Calculated properties

* Bi2SrBaLi2 [P-3m1]: HSE06 lattice constant a 4.948 Å, lattice constant c 8.845 Å, density 5.815 g/cm³, mean distance to the nearest neighbour 3.097 Å, shortest distance between two atoms 2.862 Å
* ordered In0.5Ga0.5As [R3]: r2SCAN lattice constant a 10.22 Å, lattice constant c 12.46 Å